First-principles data

| compound | space group | system | theory | remark | electron band mass [mₑ] |
|---|---|---|---|---|---|
| GaInLi₂S₄ | I4̄, tetragonal | - | HSE06 hybrid DFT | - | 0.33 |
| Al₂Ga₃P₄Sb | Cm, monoclinic | - | HISS | - | 0.35 |
| O₈PbSn₅ | P1̄, triclinic | - | DFT-LDA | doubtful | 0.65 |
| AgAuH₆Rb₂ | I4/mmm, tetragonal | - | LAK | doubtful | 0.93 |
| aluminum sulfide | Cmc2₁, orthorhombic | - | r²SCAN+D3(BJ) | - | 0.56 |
| SnPS3 | R-3 | sheet, 2 layers | rev-vdW-DF2 | - | 0.73 |
| GeS₂Se₂Sn | P2₁/m, monoclinic | ultrathin sheet, 2 layers | EV93 | doubtful | 0.35 |
| ordered AlP₀.₅As₀.₅ | Pca2₁, orthorhombic | - | SCAN | - | 0.16 |
| AgCl₆FrSn | P312, trigonal | - | HSE06 hybrid DFT | - | 0.87 |
| SSeZr | Pmn2₁, orthorhombic | ultrathin sheet, 1 layer | r²SCAN+D3(BJ) | - | 0.69 |
| Hf₃S₅Te | P31m, trigonal | ultrathin sheet, 2 layers | rVV10 | - | 0.44 |
| BGa₄NP₄ | Cm, monoclinic | - | WC | - | 0.32 |